DFT results

- R3m phase of InGaZnO<sub>4</sub> with germanium impurities occupying 4% of the zinc lattice sites (4.9×10²⁰ per cm³), crystalline, Ga and Zn in distinct layers, ordered neutral dopants, lattice constants fixed at pristine r2SCAN values, SOC neglected: LAK on r²SCAN geometries (remark: the same calculation in HSE06 missed its lab check) computed doped-minus-undoped band gap difference using the host-like band edges -0.045 eV
- GaSb (F-43m) with Pb on 3.12% of the Ga sites (5.5×10²⁰ cm⁻³), periodic array of neutral dopants, at the undoped r2SCAN+rVV10 lattice, no spin-orbit coupling: LAK on r²SCAN geometries (remark: not checked against measurements; its carriers are neither clearly free nor bound) computed doped-minus-undoped band gap difference using the host-like band edges -0.063 eV